AlN(0001) with 0.75 F per top-layer Al atom, surface Al atom (bonded to 3 N and F; 1.8 Å below the adsorbate-free surface's top heavy atom) beside intact adsorbed CO, adsorbed at a surface density of 1.00 × 10¹⁴ per cm² by r2SCAN+rVV10 (remark: the slab has an unscreened polarization field; a bond of the surface opens) => shortest bond length Al-N 1.86 Å, longest bond length Al-N 1.94 Å, bond length Al-F 1.93 Å